DFT results

crystal; case; method; remark; F 1s binding energy (referenced to the vacuum level of the adsorbate-free surface, calibrated to one measured line) [eV]
dried amorphous SiO2, with strained, exposed Si and 1.4 free OH per nm²; "F atom (bonded to Hf; one of 3 alike) of intact adsorbed HfF4, coverage 0.69 per nm²"; PBEsol ΔSCF on r²SCAN+rVV10 geometries; "its lab check passed, but had no case like this; one small patch, and a learned potential made the glass; the surface is metastable, as it has a lower form; partly dissociated, with a bond stretched by over 18%; at best metastable, as a reacted form is lower"; 690.86
fluorinated monoclinic HfO2(-111), with 18.3 F per nm²; "surface F atom (bonded to 2 Hf; 0.5 Å below the adsorbate-free surface's top heavy atom) beside intact adsorbed SiMe3(NMe2), coverage 0.76 per nm²"; PBEsol ΔSCF on r²SCAN+rVV10 geometries; "its lab check passed, but had no case like this; the surface is metastable, as it has a lower form; a bond of the surface opens"; 691.77
Si(111) slab with every first-layer Si singly terminated by H; "F atom (bonded to Si of the surface; one of 2 alike) of reacted F2 (split into 2 × F (on Si)), areal coverage of 0.87 per square nanometer"; PBEsol ΔSCF on r²SCAN+rVV10 geometries; other products may be lower; 690.19
amorphous Al₂O₃ surface at a coverage of 7.2 F atoms per nm²; "F atom (in F6Mo; bonded to Mo, and to Al of the surface; one of 4 alike) of reacted MoF6 (turned into F6MoO (with O from the slab, on Al)), areal coverage of 0.90 per square nanometer"; r²SCAN ΔSCF on r²SCAN+rVV10 geometries; "its lab check passed, but had no case like this; one small patch, and a learned potential made the glass; the surface is metastable, as it has a lower form; other products may be lower"; 692.62